Simulation summary

With PBEsol, we obtain for a neutral Cu vacancy (site 7 of 7) in RhAuCu14 (space group Amm2) (48-atom cell, from the pure elements) a formation energy of 1.27 eV.
With PBEsol, we obtain for a neutral zirconium vacancy in tetragonal CoPt2Zr (space group No. 123) (32-atom cell, from the pure elements) a formation energy of 4.76 eV.
Calculations on a neutral zinc vacancy (next to 6 Al and 3 Mg) in trigonal AlMgZn (space group No. 157) (27-atom cell, from the pure elements) with HSE06 (remark: doubtful: it includes the strain energy of another functional's geometry) yield a formation energy of 0.78 eV.
With PET-OMAD-S (machine-learned potential), we obtain for a neutral Nb vacancy in Sr3HfNb2O9 (space group P4/mmm) (30-atom cell, from the pure elements) a formation energy of 5.35 eV.
With r2SCAN+SOC, we obtain for a neutral indium vacancy in tetragonal HfInPd6 (space group No. 123) (32-atom cell, from the pure elements) a formation energy of 3.52 eV.
With PBEsol, we obtain for neutral interstitial iridium in rhombohedral IrO12Sc6 (space group No. 148) (38-atom cell, from the pure elements) a formation energy of 2.02 eV.
With PBEsol, we obtain for neutral antisite gallium on the phosphorus sublattice (site 1 of 5) in trigonal Ga6P5Sb (space group No. 156) (48-atom cell, from the pure elements) (remark: doubtful) a formation energy of 1.36 eV.
Calculations on a neutral Pb-on-Pd antisite in PbPdO2 (space group Imma) (32-atom cell, from the pure elements) with PBEsol yield a formation energy of 0.41 eV.
With AM05, we obtain for a neutral sulfur vacancy (next to 1 Mg and 3 Zn) in trigonal MgS3Zn2 (space group No. 157) (36-atom cell, from the pure elements) (remark: doubtful: it includes the strain energy of another functional's geometry) a formation energy of 3.78 eV.
Calculations on a neutral titanium vacancy (site 2 of 4) in monoclinic Nb3Ti4 (space group No. 11) (28-atom cell, Nb-rich) with PBEsol yield a formation energy of 1.77 eV.
With r2SCAN, we obtain for a neutral Se vacancy (site 1 of 2) in La4BiAsSe2 (space group P2/m) (32-atom cell, from the pure elements) a formation energy of 5.05 eV.
With PET-OMAD-S (machine-learned potential), we obtain for a neutral Te-on-Pb antisite (next to 1 Se and 5 Te) in Pb4Cd3SeTe6 (space group P-1) (28-atom cell, from the pure elements) a formation energy of 1.15 eV.
Calculations on a neutral Hf vacancy in Hf2Pd9Sn (space group P4/mmm) (24-atom cell, from the pure elements) with HSE06 (remark: doubtful: it includes the strain energy of another functional's geometry) yield a formation energy of 5.19 eV.
Calculations on a neutral carbon vacancy (site 3 of 3) in trigonal CNZr2 (space group No. 156) (36-atom cell, from the pure elements) with PBEsol yield a formation energy of 1.25 eV.
With PET-OMAD-S (machine-learned potential), we obtain for neutral antisite hafnium on the rhodium sublattice in rhombohedral Hf2RhTi3 (space group No. 166) (24-atom cell, from the pure elements) a formation energy of 2.98 eV.
Calculations on a neutral H interstitial in SnGe2STe2 (space group Pm) (24-atom cell, from the pure elements) with r2SCAN yield a formation energy of 1.23 eV.